Computed values

| Compound | Space group | System | Method | Remark | Result |
|---|---|---|---|---|---|
| diamond cubic Si | Fd-3m | Sb on Si's site next to interstitial C, net spin 0 μB at charge +1 and 1 μB at charge 0 | r2SCAN | other motions may carry the capture; such barriers missed their lab check, and real ones can be far lower | activation barrier for capture of an electron at charge +1, Marcus model 0.15 eV |
| 4H-SiC | P63mc | Si on C's site next to interstitial H, on the quasi-cubic site of C, net spin 0 μB at charge +1 and 1 μB at charge 0, in a metastable form at charge 0 | r2SCAN | one charge is never the lowest (negative U); such barriers missed their lab check, and real ones can be far lower | activation barrier for capture of an electron at charge +1, Marcus model 0.02 eV; ΔE$_{b}$ for hole capture, q = 0 (classical, from potential energy curves along the configuration coordinate) 0.49 eV; Marcus barrier height for hole trapping at the defect with charge 0 0.63 eV |
| cubic GaAs | - | $\mathrm{Se_{As}}$-$\mathrm{V_{As}}$ pair, net magnetization 1 μB (q = -1), 0 μB (q = -2), metastable geometry for q = -1 | HISS | one charge is never the lowest (negative U); the same atoms are lower as another defect; it has rearranged away from the named sites; other motions may carry the capture; the carrier moves to other atoms on the way, and a lower barrier may exist; such barriers missed their lab check, and real ones can be far lower | Marcus barrier height for hole trapping at the defect with charge -2 0.27 eV |
| alpha-quartz SiO$_{2}$ | P3$_{2}$21 | $\mathrm{Sn_{Si}}$-$\mathrm{V_{Si}}$ pair, net magnetization 0 μB (q = -2), 1 μB (q = -3) | DD-r2SCAN | the same atoms are lower as another defect; a lower electronic state was found; it has rearranged away from the named sites; one charge is never the lowest (negative U); an unsure charge correction; one vibration describes it poorly; from an extrapolated curve; such barriers missed their lab check, and real ones can be far lower | activation barrier for capture of an electron at charge -2, Marcus model 0.64 eV |
| rutile SnO2 | P42/mnm | Al on Sn's site, net spin 2 μB at charge +1 and 1 μB at charge 0 | HISS | such barriers missed their lab check, and real ones can be far lower | activation barrier for capture of an electron at charge +1, Marcus model 0.46 eV; ΔE$_{b}$ for hole capture, q = 0 (classical, from potential energy curves along the configuration coordinate) 0.04 eV; Marcus barrier height for hole trapping at the defect with charge 0 0.04 eV |
| monoclinic ZrO$_{2}$ | P2$_{1}$/c | $\mathrm{Tc_{Zr}}$, net magnetization 1 μB (q = -2), 2 μB (q = -3) | DD-r2SCAN | the spin is unsure; a lower electronic state was found; one charge is never the lowest (negative U); one vibration describes it poorly; from an extrapolated curve; such barriers missed their lab check, and real ones can be far lower | activation barrier for capture of an electron at charge -2, Marcus model 0.27 eV |
| hexagonal La$_{2}$O$_{3}$ | - | $\mathrm{Sb_{La}}$, net magnetization 0 μB (q = 0), 1 μB (q = -1) | HISS | one charge is never the lowest (negative U); the host also self-traps holes; from an extrapolated curve; such barriers missed their lab check, and real ones can be far lower | Marcus barrier height for hole trapping at the defect with charge -1 1.13 eV |
| wurtzite GaN | P63mc | Ca on Ga's site next to a vacancy of Ga, net spin 2 μB at charge -2 and 1 μB at charge -3 | HSE06 | one charge is never the lowest (negative U); the pair isn't bound at some charges; such barriers missed their lab check, and real ones can be far lower | activation barrier for capture of an electron at charge -2, Marcus model 0.16 eV; Marcus barrier height for hole trapping at the defect with charge -3 0.99 eV |
| zinc-blende SiGe | F-43m | Cu on Si's site, an ordered alloy, net spin 1 μB at charge -2 and 0 μB at charge -3 | r2SCAN | one charge would lose its carrier to a band; such barriers missed their lab check, and real ones can be far lower | activation barrier for capture of an electron at charge -2, Marcus model 0.09 eV; Marcus barrier height for hole trapping at the defect with charge -3 2.02 eV |
| HfZrO4 | Pc | Mg on Hf's site next to interstitial H, net spin 1 μB at charge -2 and 0 μB at charge -3 | HSE06 | one charge is never the lowest (negative U); the pair isn't bound at some charges; one vibration describes it poorly; the host also self-traps holes; from an extrapolated curve; such barriers missed their lab check, and real ones can be far lower | Marcus barrier height for hole trapping at the defect with charge -3 0.03 eV |
| baddeleyite-type HfO$_{2}$ | - | $\mathrm{C_{O}}$-$\mathrm{V_{O}}$ pair, O sites with 4 Hf ligands, mean bond length 2.20 Å, and 3 Hf ligands, mean bond length 2.08 Å, net spin moment 0 μB when the charge is +2 and 1 μB when it is +1, metastable geometry at charge +1 | DD-r2SCAN | it has rearranged away from the named sites; one charge is never the lowest (negative U); one vibration describes it poorly; such barriers missed their lab check, and real ones can be far lower | activation barrier for capture of an electron at charge +2, Marcus model 0.02 eV |
| β-Si$_{3}$N$_{4}$ | P6$_{3}$/m | $\mathrm{Hf_{Si}}$-$\mathrm{V_{N}}$ pair, N site type: 3 × Si at mean 1.73 Å, spin polarization 1 μB at q = +2 and 0 μB at q = +1 | r2SCAN | one charge is never the lowest (negative U); one vibration describes it poorly; one charge would lose its carrier to a band; from an extrapolated curve; such barriers missed their lab check, and real ones can be far lower | Marcus barrier height for hole trapping at the defect with charge +1 0.60 eV |